{"compound": "ruthenium thermal ALD on Ru(0001), precursor Ru(CH2CHCHCH2)(CO)3, second reactant O2, third reactant H2", "system": "doses: 10 Pa for 2 s then 100 Pa for 10 s then 100 Pa for 10 s, with 5 s purges", "method": "a mean-field microkinetic model on optB88-vdW//rev-vdW-DF2 (worse than guessing on published processes)", "remark": "this model missed its lab check; the precursor already loosens a ligand as it lands; the model has no sink for the precursor's carbon, so any that stays limits growth; no growth of Ru, with solid C favoured; that may be false, as this functional puts deposition too far uphill", "net Ru GPC at 200 °C [atoms/nm²]": 0.00}